First-principles data

DFT (PBEsol) run on WSO6 (space group P4/mmm), pressurized to 3 GPa finished: volume = 11.9 Å³ per atom
DFT (PBE) run on ordered Ta0.5Nb0.5N (space group Imm2) finished: volume = 10.9 Å³ per atom
RPBE run on Mn3ZnC (space group Pm-3m), no spin finished: density of states within about 0.4 eV of the Fermi level = 1.540 states/eV per atom
rVV10 run on BN (space group P-6m2) finished: density = 2.268 g/cm³, mean distance to the nearest neighbour = 1.453 Å, lattice constant a = 2.516 Å, shortest distance from B to another atom = 1.453 Å [experiment: a = 2.504, c = 6.661 Å (α, hexagonal); BN (hexagonal B12): density = 2.25 g/cm³ (X-ray density)]
DFT (PBE) run on MnFe2 (space group P-3m1), +1.5% biaxial strain in the (0001) plane finished: theoretical band gap = 0.00 eV
DFT (PBE) run on ordered Hf0.25Zr0.75O2 (space group P-4m2), ε_[001] = -2%, uniaxial finished: volume = 11.3 Å³ per atom
DFT (PBE) run on ZrMo3Fe3Ge6 (space group Cmm2), under +2.4% shear between [010] and [100] (remark: not the ground state) finished: theoretical band gap = 0.00 eV
MACE-MPA-0 (machine-learned potential) run on ordered AlAs0.5Sb0.5 (space group P3m1) finished: lowest optical phonon at the zone centre (negative if imaginary) = 34.92 cm⁻¹